| Formula | Symmetry | Case | Method | Remark | Specific surface energy [J/m^2] |
|---|---|---|---|---|---|
| MgAuGa | Pnma | (210) surface | r2SCAN | - | 0.7 |
| C2La(011) surface | Immm, no. 71 | - | r²SCAN+rVV10 | - | 1.2 |
| SSeW(10-12) surface | P-6m2, no. 187 | - | r²SCAN+rVV10 | may be polar | 1.3 |
| TiGeCl6 | R3 | (10-17) surface | r²SCAN+rVV10 | - | 0.2 |
| Ba3Bi6CaMg5(11-1) surface | Cm, no. 8 | - | r2SCAN | - | 0.5 |
| NaO4PtRh(001) surface | Imma, no. 74 | - | r2SCAN | may be polar | 1.5 |
| RuSi3B4C3 | P3m1 | (11-20) surface | r2SCAN | - | 2.4 |
| Ge2Pt2Sr(105) surface | I4/mmm, no. 139 | - | r2SCAN | perhaps lowered by a distortion | 0.8 |
| Sb2Te3Zn4(110) surface | P2_12_12, no. 18 | - | r²SCAN+rVV10 | may be polar | 0.5 |
| AsGaSi(201) surface | P2_12_12_1, no. 19 | - | r2SCAN | - | 0.7 |
| LiMg2PSb(11-1) surface | Cm, no. 8 | - | r²SCAN+rVV10 | - | 0.7 |
| SrFe4O7 | P312 | (11-20) surface | r2SCAN | - | 1.0 |